Computed values

1. As₃Mg₂P (Cmc2₁, orthorhombic): N12 (remark: doubtful) average electronic part of the relative permittivity 11.74, long-wavelength index of refraction (isotropic average) 3.427
2. BiAsOS2 (Ima2): GGA-PBEsol (remark: doubtful) average electronic part of the relative permittivity 18.93, long-wavelength index of refraction (isotropic average) 4.350
3. InGaSSe (Pmn21): GGA-PBEsol average electronic part of the relative permittivity 11.28, long-wavelength index of refraction (isotropic average) 3.359
4. Ba₅S₂Se₄Sr (C2/m, monoclinic): r²SCAN average electronic part of the relative permittivity 4.627, long-wavelength index of refraction (isotropic average) 2.151
5. Cd₃MgSeTe₃ (Pm, monoclinic): GGA-PBEsol (remark: doubtful) average electronic part of the relative permittivity 7.597, long-wavelength index of refraction (isotropic average) 2.756
6. NaNbO2 (R3m): r2SCAN+D3(BJ)-ATM average electronic part of the relative permittivity 7.674, long-wavelength index of refraction (isotropic average) 2.770
7. AgAs₂Sc₃Se₂ (P4̄m2, tetragonal), on the lattice of AgAl3As2Se2: r²SCAN (remark: doubtful) average electronic part of the relative permittivity 7.803, long-wavelength index of refraction (isotropic average) 2.793
8. AgLaTe₂ (R3̄m, rhombohedral): r²SCAN average electronic part of the relative permittivity 9.470, long-wavelength index of refraction (isotropic average) 3.077
9. LiSrAs (P-6m2): GGA-PBEsol (remark: doubtful) average electronic part of the relative permittivity 9.736, directionally averaged lattice thermal conductivity κ_L at room temperature 4.404 W/mK, lattice thermal conductivity perpendicular to the c axis at room temperature 4.212 W/mK, lattice thermal conductivity parallel to c (300 K) 4.789 W/mK, directionally averaged lattice thermal conductivity at room temperature without isotope scattering 4.441 W/mK, long-wavelength index of refraction (isotropic average) 3.120
10. Zn2SeSF2 (P1): GGA-PBEsol average electronic part of the relative permittivity 3.824, long-wavelength index of refraction (isotropic average) 1.955
11. AlInS₂Se (Cc, monoclinic): r²SCAN average electronic part of the relative permittivity 4.628, long-wavelength index of refraction (isotropic average) 2.151
12. CaCl₄K₂ (C2/m, monoclinic), +2% biaxial strain in the (010) plane, other dimensions held: EV93 average electronic part of the relative permittivity 2.381, long-wavelength index of refraction (isotropic average) 1.543
13. RaSnCl6 (R-3): GGA-PBEsol average electronic part of the relative permittivity 3.760, long-wavelength index of refraction (isotropic average) 1.939, birefringence Δn (n_e − n_o) 0.099
14. CAS2 (P3̄, trigonal): r2SCAN+D3(BJ)-ATM average electronic part of the relative permittivity 2.533, long-wavelength index of refraction (isotropic average) 1.591, birefringence Δn (n_e − n_o) 0.006 [experiment: CaAl2Si2O8 (anorthite, P-1): refractive index 1.59 (at 589 nm, average index), size of the birefringence 0.013 (single crystal, at 589 nm)]
15. CaGaO₆SbSr (I4̄, tetragonal): r2SCAN+D3(BJ) average electronic part of the relative permittivity 3.927, long-wavelength index of refraction (isotropic average) 1.982, birefringence Δn (n_e − n_o) 0.018
16. BaSr2H3O3Br3 (R3): GGA-PBEsol average electronic part of the relative permittivity 3.289, long-wavelength index of refraction (isotropic average) 1.814, birefringence Δn (n_e − n_o) -0.048
17. BaLaNO (R3m, rhombohedral): GGA-PBEsol (remark: doubtful) average electronic part of the relative permittivity 6.847, long-wavelength index of refraction (isotropic average) 2.617
18. Al₂Se₂Te₃ (Cm, monoclinic): GGA-PBEsol average electronic part of the relative permittivity 13.68, long-wavelength index of refraction (isotropic average) 3.699
19. Cd₂Mg₂STe₃ (Cm, monoclinic): r2SCAN+D3(BJ) average electronic part of the relative permittivity 5.768, long-wavelength index of refraction (isotropic average) 2.402
20. Ba₂Br₂CN₂ (C2/m, monoclinic): LDA average electronic part of the relative permittivity 3.447, long-wavelength index of refraction (isotropic average) 1.857
21. Al₃Ga₂InP₆ (P3m1, trigonal): r2SCAN+D3(BJ)-ATM average electronic part of the relative permittivity 8.293, long-wavelength index of refraction (isotropic average) 2.880
22. Cd₂MgS₃ (P3m1, trigonal), -3% biaxial strain in the (0001) plane: r2SCAN+D3(BJ)-ATM average electronic part of the relative permittivity 4.829, long-wavelength index of refraction (isotropic average) 2.198
23. BaPtO3 (P63mc): LDA average electronic part of the relative permittivity 5.055, long-wavelength index of refraction (isotropic average) 2.248, birefringence Δn (n_e − n_o) 0.555
24. Mg4ZnCdO6 (C2/m): r²SCAN average electronic part of the relative permittivity 3.611, long-wavelength index of refraction (isotropic average) 1.900
25. CuBC4N4 (P-43m): LDA average electronic part of the relative permittivity 3.177, long-wavelength index of refraction (isotropic average) 1.782, birefringence Δn (n_e − n_o) 0.000
26. silver aluminum telluride (P4̄m2, tetragonal): GGA-PBEsol (remark: doubtful) average electronic part of the relative permittivity 9.627, long-wavelength index of refraction (isotropic average) 3.103
27. CsInO₄RbTl (P2/m, monoclinic): r²SCAN average electronic part of the relative permittivity 4.423, long-wavelength index of refraction (isotropic average) 2.103
28. RhScZn₄ (F4̄3m, cubic), +1.2% uniaxial strain along [001]: GGA-PBEsol (remark: doubtful) average electronic part of the relative permittivity 29.32, long-wavelength index of refraction (isotropic average) 5.415
29. BrCsHRb (R3m, rhombohedral): r2SCAN+D3(BJ)-ATM average electronic part of the relative permittivity 2.608, long-wavelength index of refraction (isotropic average) 1.615, birefringence Δn (n_e − n_o) 0.011
30. Cd₂S₃Zn (Cmc2₁, orthorhombic): r²SCAN average electronic part of the relative permittivity 5.423, long-wavelength index of refraction (isotropic average) 2.329
31. MgP₄Si₂Zn (I4̄, tetragonal): AK13 average electronic part of the relative permittivity 7.401, long-wavelength index of refraction (isotropic average) 2.720
32. CdHg₃MgO₅ (P1, triclinic): GGA-PBEsol (remark: doubtful) average electronic part of the relative permittivity 7.057, long-wavelength index of refraction (isotropic average) 2.656